First-principles data

MnCoB4 (Pmn2_1, orthorhombic) was studied in DFT (r2SCAN), where its ρ_calc equals 6.05 g/cm³, its E_compound − E_competing phases equals 106 meV/atom and its cohesive energy (E_coh) equals 5.63 eV/atom.
L21 Co2ZrSi was studied in DFT (r2SCAN), where its ρ_calc equals 7.44 g/cm³, its E_compound − E_competing phases equals 93 meV/atom, its cohesive energy (E_coh) equals 5.49 eV/atom and its N(E_F) equals 0.18 per eV per atom.
Within DFT (r2SCAN), InMoO (P2/m, monoclinic) is found to have a ρ_calc of 7.49 g/cm³, an E_compound − E_competing phases of 83 meV/atom, a cohesive energy (E_coh) of 4.62 eV/atom and a N(E_F) of 0.36 per eV per atom.
Within DFT (r2SCAN), Cu2ZrO5 (C2/m, monoclinic) is found to have a ρ_calc of 4.98 g/cm³, an E_compound − E_competing phases of 176 meV/atom, a cohesive energy (E_coh) of 5.08 eV/atom and a N(E_F) of 0.06 per eV per atom.
TiV8 (I4/mmm) was studied in DFT (r2SCAN), where its ρ_calc equals 5.93 g/cm³, its E_compound − E_competing phases equals -6 meV/atom, its cohesive energy (E_coh) equals 4.68 eV/atom and its N(E_F) equals 1.16 per eV per atom.
LaMn2P4 (I4/mmm, tetragonal) was studied in DFT (r2SCAN), where its ρ_calc equals 5.08 g/cm³, its E_compound − E_competing phases equals 172 meV/atom, its cohesive energy (E_coh) equals 4.12 eV/atom and its N(E_F) equals 0.36 per eV per atom.
InGe3N5 (Pna21) was studied in DFT (r2SCAN), where its ρ_calc equals 5.62 g/cm³ and its cohesive energy (E_coh) equals 4.34 eV/atom.
Within r2SCAN+rVV10, Cu4AgZn4Ga (P4/m) is found to have a ρ_calc of 8.86 g/cm³, an E_compound − E_competing phases of 33 meV/atom, a cohesive energy (E_coh) of 3.02 eV/atom and a N(E_F) of 0.21 per eV per atom.
MnGeS3 (C222, orthorhombic) was studied in r2SCAN+rVV10, where its ρ_calc equals 3.38 g/cm³, its E_compound − E_competing phases equals 33 meV/atom and its cohesive energy (E_coh) equals 4.01 eV/atom.
Within vdW-DF3-opt2, YBiOS2 (P4/nmm, tetragonal) is found to have a ρ_calc of 5.89 g/cm³ and an E_compound − E_competing phases of 63 meV/atom.
Within r2SCAN+U+rVV10, FeZrF7 (P-1) is found to have a ρ_calc of 4.18 g/cm³ and an E_compound − E_competing phases of 20 meV/atom.
Within r2SCAN+U, V3O4 (P2/c, monoclinic) is found to have a ρ_calc of 4.85 g/cm³ and an E_compound − E_competing phases of 47 meV/atom.
Within DFT (r2SCAN), TiNb3C4 (Cmmm, orthorhombic) is found to have a ρ_calc of 7.08 g/cm³, an E_compound − E_competing phases of 1 meV/atom, a cohesive energy (E_coh) of 7.55 eV/atom and a N(E_F) of 0.36 per eV per atom.
Within r2SCAN+rVV10, MgWMo2Se6 (P-1, triclinic) is found to have a ρ_calc of 6.69 g/cm³, an E_compound − E_competing phases of 128 meV/atom, a cohesive energy (E_coh) of 4.55 eV/atom and a N(E_F) of 0.03 per eV per atom.
Within DFT (r2SCAN), BaYZrPdAu (Cmcm, orthorhombic) is found to have a ρ_calc of 7.10 g/cm³, an E_compound − E_competing phases of 90 meV/atom, a cohesive energy (E_coh) of 4.48 eV/atom and a N(E_F) of 0.62 per eV per atom.
Within DFT (r2SCAN), Ba2Sr2MnFeWSbO12 (P4_2, tetragonal) is found to have a ρ_calc of 6.58 g/cm³, an E_compound − E_competing phases of 70 meV/atom and a cohesive energy (E_coh) of 5.53 eV/atom.